DFT results

r2SCAN predicts that the (1 1 1) surface plane of Ni3RhZn4 (Pmmm) (no spin) has a workfunction of 4.7 eV.